First-principles data

## formation of RhH(CH3O)Cl(CO) from RhCl(CO) and CH3OH by gas-phase oxidative addition
r2SCAN-D4//ωB97X-D3(BJ) results
remark: the same calculation in ωB97M-V missed its lab check on activation energies
H(TS) − H(separated reactants) at 298 K on the triplet (S = 1) surface: 81.1 kJ/mol

## gas-phase reaction Cu(Me-amd) → CuH + CH3NC(CH3)NCH2, Me-amd: N,N'-dimethylacetamidinate
ωB97M(2)//PBE0-D3(BJ) results
remark: the same calculation in ωB97M-V missed its lab check on main-group barriers; the saddle lies below the separated products
ΔH‡_298 (single step): 50.4 kJ/mol

## the gas-phase reaction Mg(OiPr)2 + NH3 → Mg(NH2)(OiPr) + iPrOH
ωB97M-V//PBE0-D3(BJ) results
remark: not checked against measurements; the saddle lies below the separated products; the reactants first form a complex; the barrier from the reactants' complex may be much higher
ΔH^‡ at 298 K for one step, referenced to isolated reactants: -36.4 kJ/mol
ΔG^‡ at 298 K, 1 bar for one step, referenced to isolated reactants: 10 kJ/mol
ΔG^‡ at 500 K, 1 bar for one step, referenced to isolated reactants: 42 kJ/mol
ΔG^‡ at 700 K, 1 bar for one step, referenced to isolated reactants: 73 kJ/mol

## the gas-phase abstraction SiH(CH3)3 + O → Si(CH3)3 + OH
CCSD(T)//ωB97X-D3(BJ) results
remark: the same calculation in ωB97M-V missed its lab check on activation energies; a lower saddle may exist
H(TS) − H(separated reactants) at 298 K on the triplet (S = 1) surface: 8.2 kJ/mol

## gas-phase reaction Ga(NMe2)3 + HF → GaF(NMe2)2 + HNMe2
PBE0-D3(BJ) results
remark: not checked against measurements; the reactants first form a complex; the barrier from the reactants' complex may be much higher
ΔH^‡ at 298 K for one step, referenced to isolated reactants: -47.6 kJ/mol
ΔS‡ (298 K, 1 bar), one step, relative to separated reactants: -138 J/(mol K)

## gas-phase reaction TiH(NEt2)3 → Ti(NEt2)2 + HNEt2
ωB97M-V//PBE0-D3(BJ) results
remark: not checked against measurements; the saddle lies below the separated products; the program warned about an electronic state; the products need a change of spin
ΔH^‡(298 K), single step: 202.4 kJ/mol
one-step free-energy barrier, ΔG‡, at T = 298 K and p = 1 bar: 200 kJ/mol
one-step free-energy barrier, ΔG‡, at T = 500 K and p = 1 bar: 199 kJ/mol
one-step free-energy barrier, ΔG‡, at T = 700 K and p = 1 bar: 198 kJ/mol

## gas-phase reaction Hf(OMe)3(OEt) → Hf(OH)(OMe)3 + C2H4
r2SCAN-D4//PBE0-D3(BJ) results
remark: not checked against measurements
ΔH^‡(298 K), single step: 256.5 kJ/mol

## gas-phase reaction WO2HBr → WO2 + HBr
ωB97M(2)//PBE0-D3(BJ) results
remark: not checked against measurements; the saddle lies below the separated products
ΔH^‡(298 K), single step: 331.0 kJ/mol

## gas-phase reaction Co(tmeda)Cl2 → Co(CH3N(CH2)CH2CH2N(CH3)CH3)Cl + HCl, tmeda: tetramethylethylenediamine
PBE0-D3(BJ)//ωB97M-V results
remark: the same calculation in ωB97M-V missed its lab check on main-group barriers; the saddle lies below the separated products; a bond opens before this saddle, over an unknown barrier
ΔH‡_298 (single step): 222.2 kJ/mol

## gas-phase reaction Ru(C2H5)Cp(CO)2 + Si(NH2)4 → Ru(NHSi(NH2)3)Cp(CO)2 + C2H6, second reactant: a molecular model of an amino group; surface modeled: silicon nitride
ωB97M-V//ωB97X-D3(BJ) results
remark: not checked against measurements; another of the model's groups binds in the highest saddle, which may lie too low
enthalpic barrier at 298 K from infinitely separated reactants along the singlet reaction path: 166.5 kJ/mol

## formation of Pt(SiH3)2Cl2(CO) from PtCl2(CO) and Si2H6 by gas-phase oxidative addition
CCSD(T)//ωB97X-D3(BJ) results
remark: the same calculation in ωB97M-V missed its lab check on activation energies; its basis overbinds saddles with such heavy atoms, so the barrier is probably too low
enthalpic barrier at 298 K from infinitely separated reactants along the singlet reaction path: -75.6 kJ/mol

## gas-phase abstraction Ni(acac)2 + H → Ni(CH3C(O)CHC(CH2)O)(acac) + H2, acac: acetylacetonate
ωB97M-V//ωB97X-D3(BJ) results
remark: this method missed its lab check on activation energies; a ground state's spin is unsure
enthalpic barrier on the quartet potential energy surface at 298 K with respect to infinitely separated reactants: 29.0 kJ/mol

## the gas-phase reaction SiF3(NEt2) → SiHF3 + EtN=CHMe
CCSD(T)//PBE0-D3(BJ) results
remark: not checked against measurements
ΔH^‡(298 K), single step: 304.7 kJ/mol

## gas-phase reaction HfI4 + HOSiH2OSiH2OH → Hf(OSiH2OSiH2OH)I3 + HI, second reactant: a molecular model of a pair of neighbouring silanols; surface modeled: silica
PW6B95-D3(BJ)//ωB97X-D3(BJ) results
remark: not checked against measurements; a proton relay through the neighboring OH wasn't searched, and can be far lower; another of the model's groups binds in the highest saddle, which may lie too low
enthalpic barrier at 298 K from infinitely separated reactants along the singlet reaction path: -62.2 kJ/mol

## gas-phase reaction SiH2(NEt2)2 → SiH3(NEt2) + EtN=CHMe
CCSD(T)//PBE0-D3(BJ) results
remark: not checked against measurements
ΔH^‡(298 K), single step: 298.8 kJ/mol

## gas-phase silylation TiCpCl3 + SiH4 → Ti(SiH3)CpCl2 + HCl
ωB97M-V//ωB97X-D3(BJ) results
remark: not checked against measurements
enthalpic barrier at 298 K from infinitely separated reactants along the singlet reaction path: 185.2 kJ/mol

## gas-phase protolysis Ir(acac)(CO)2 + N2H4 → Ir(NH2NH)(CO)2 + Hacac, Hacac: acetylacetone (enol), acac: acetylacetonate
ωB97M-V//ωB97X-D3(BJ) results
remark: this method missed its lab check on activation energies
enthalpic barrier at 298 K from infinitely separated reactants along the singlet reaction path: 84.7 kJ/mol

## abstraction reaction WCl6 + CH3 → WCl5 + CH3Cl in the gas phase
r2SCAN-D4//ωB97X-D3(BJ) results
remark: the same calculation in ωB97M-V missed its lab check on activation energies; strong spin-orbit coupling is left out
activation enthalpy ΔH‡ at 298 K for the doublet pathway from isolated reactants: -12.5 kJ/mol

## the gas-phase protolysis RuCp2 + HI → RuCpI + CpH
r2SCAN-D4//ωB97X-D3(BJ) results
remark: the same calculation in ωB97M-V missed its lab check on activation energies; the saddle lies below the separated products
enthalpic barrier at 298 K from infinitely separated reactants along the singlet reaction path: 99.8 kJ/mol

## gas-phase reaction Nb(NMe2)5 → NbH(NMe2)4 + MeN=CH2
PBE0-D3(BJ) results
remark: not checked against measurements; the saddle lies below the separated products
ΔH^‡(298 K), single step: 156.5 kJ/mol
ΔS‡ (298 K, 1 bar), one step: 4 J/(mol K)

## the gas-phase reaction Mo(O)HF2 → MoOF + HF
CCSD(T)//ωB97M-V results
remark: not checked against measurements; the products need a change of spin
ΔH^‡(298 K), single step: 221.8 kJ/mol

## gas-phase addition of H2 to CrO2Cl2 to form Cr(OH)2Cl2
CCSD(T)//ωB97X-D3(BJ) results
remark: not checked against measurements; a large T1 diagnostic; its basis overbinds saddles with such heavy atoms, so the barrier is probably too low
enthalpic barrier at 298 K from infinitely separated reactants along the singlet reaction path: 93.0 kJ/mol

## the gas-phase reaction Ru(cyclo[CHCHCHCHN])(EtCp) + Si(OH)(NH2)3 → Ru(cyclo[CHCHCHCHN])(OSi(NH2)3) + EtCpH, second reactant: a molecular model of a silanol on nitride; surface modeled: silicon nitride; EtCpH: 1-ethylcyclopentadiene
ωB97M-V//ωB97X-D3(BJ) results
remark: not checked against measurements; the saddle lies below the separated products; another of the model's groups binds in the highest saddle, which may lie too low; part of the path wasn't followed, so the barrier may be higher
enthalpic barrier at 298 K from infinitely separated reactants along the singlet reaction path: 165.9 kJ/mol

## the gas-phase protolysis SiH2I2 + N2H4 → SiHI2NHNH2 + H2
r2SCAN-D4//ωB97X-D3(BJ) results
remark: the same calculation in ωB97M-V missed its lab check on activation energies
enthalpic barrier at 298 K from infinitely separated reactants along the singlet reaction path: 106.8 kJ/mol

## gas-phase reaction Hf(NMe2)(OMe)3 → HfH(OMe)3 + MeN=CH2
ωB97M-V//PBE0-D3(BJ) results
remark: not checked against measurements; the saddle lies below the separated products
ΔH^‡(298 K), single step: 174.2 kJ/mol
one-step free-energy barrier, ΔG‡, at T = 298 K and p = 1 bar: 181 kJ/mol
one-step free-energy barrier, ΔG‡, at T = 500 K and p = 1 bar: 185 kJ/mol
one-step free-energy barrier, ΔG‡, at T = 700 K and p = 1 bar: 188 kJ/mol

## gas-phase reaction Si(CH3)3(N(CH3)2) + Si(CH3)(OSiH3)3 → Si(CH3)4 + Si(OSiH3)3(N(CH3)2), second reactant: a molecular model of a methyl; surface modeled: a low-k organosilicate
PBE0-D3(BJ)//ωB97X-D3(BJ) results
remark: not checked against measurements
enthalpic barrier at 298 K from infinitely separated reactants along the singlet reaction path: 219.2 kJ/mol

## VOCl3 + Al(CH3)3 → VO(CH3)Cl2 + Al(CH3)2Cl (gas-phase ligand exchange)
PBE0-D3(BJ)//ωB97X-D3(BJ) results
remark: not checked against measurements
enthalpic barrier at 298 K from infinitely separated reactants along the singlet reaction path: -29.4 kJ/mol

## gas-phase reaction NbEt5 + H2O → NbEt4(OH) + C2H6
ωB97M-V//PBE0-D3(BJ) results
remark: not checked against measurements; the barrier from the reactants' complex may be much higher
ΔH^‡ at 298 K for one step, referenced to isolated reactants: 21.0 kJ/mol
ΔG^‡ at 298 K, 1 bar for one step, referenced to isolated reactants: 68 kJ/mol
ΔG^‡ at 500 K, 1 bar for one step, referenced to isolated reactants: 100 kJ/mol
ΔG^‡ at 700 K, 1 bar for one step, referenced to isolated reactants: 132 kJ/mol

## gas-phase reaction Sb(NEtMe)3 → Sb(NHMe)(NEtMe)2 + C2H4
PBE0-D3(BJ) results
remark: not checked against measurements
ΔH^‡(298 K), single step: 251.2 kJ/mol
ΔS‡ (298 K, 1 bar), one step: -1 J/(mol K)

## abstraction reaction SnCl2 + H → SnCl + HCl in the gas phase
r2SCAN-D4//ωB97X-D3(BJ) results
remark: the same calculation in ωB97M-V missed its lab check on activation energies; the saddle lies below the separated products
activation enthalpy ΔH‡ at 298 K for the doublet pathway from isolated reactants: -32.4 kJ/mol

## gas-phase reaction SnCl4 + NH3 → SnCl3(NH2) + HCl
ωB97M-V//PBE0-D3(BJ) results
remark: not checked against measurements; the saddle lies below the separated products; the barrier from the reactants' complex may be much higher
ΔH^‡ at 298 K for one step, referenced to isolated reactants: 61.3 kJ/mol
ΔG^‡ at 298 K, 1 bar for one step, referenced to isolated reactants: 101 kJ/mol
ΔG^‡ at 500 K, 1 bar for one step, referenced to isolated reactants: 129 kJ/mol
ΔG^‡ at 700 K, 1 bar for one step, referenced to isolated reactants: 157 kJ/mol

## gas-phase reaction NHCHCHNH → NHCHCN + H2
ωB97M-V//PBE0-D3(BJ) results
remark: this method missed its lab check on main-group barriers
ΔH‡_298 (single step): 403.9 kJ/mol